Computed values

DD-r2SCAN run on zinc-blende GaP in F-43m, Nb substituting for Ga, energetically preferred configuration in each charge state (remark: not checked against measurements) finished: relaxation volume in charge state +1 with the Fermi level at the valence band maximum = 8.8 Å3, relaxation volume (charge state +1, electron reservoir at the CBM) = 6.0 Å3, minimum dE_f/dε over defect orientations for biaxial tensile strain in the (001) plane, q = +1, EF at the VBM = -69 meV/%, max. slope of formation energy vs. (001) biaxial tensile strain across orientational variants of the defect, q = +1, EF = VBM = -33 meV/%, dE_f/dε for uniaxial stress ∥ [110] (ε > 0 in tension, q = +1, EF = E_VBM, min. over orientations) = -34 meV/%, maximum strain derivative of the defect formation energy over orientations, uniaxial tension along [110], charge state +1, Fermi level at the VBM = -16 meV/%
DD-r2SCAN run on C in Fd-3m, Be on C's site next to interstitial H, in its lowest form at each charge finished: V_rel (q = 0) = 6.3 Å3, min. slope of formation energy vs. (001) biaxial tensile strain across orientational variants of the defect, charge 0 = -347 meV/%, biaxial strain coefficient of the defect formation energy ((001) plane, tensile positive), highest value over all orientations, charge state 0 = -289 meV/%, dE_f/dε for uniaxial stress ∥ [110] (ε > 0 in tension, q = 0, min. over orientations) = -211 meV/%, dE_f/dε for uniaxial stress ∥ [110] (ε > 0 in tension, q = 0, max. over orientations) = -90 meV/%
r2SCAN meta-GGA run on Al5 Mo1 in R-3c, O-vacancy pair (O(i)–V(Al)), vacancy on the 12c Al site, in a hole beside the vacant site finished: relaxation volume in a 192-site supercell = 4.4 Å3, nearest defect atom–Al distance = 1.82 Å, separation between the O defect and the vacancy center = 2.27 Å
HSE06 hybrid DFT run on hexagonal La2O3, Zr-vacancy pair (Zr(La)–V(O)), energetically preferred configuration in each charge state (remark: an unsure charge correction; not checked against measurements) finished: relaxation volume in charge state +3 with the Fermi level at the valence band maximum = -1.9 Å3, relaxation volume (charge state +3, electron reservoir at the CBM) = 0.7 Å3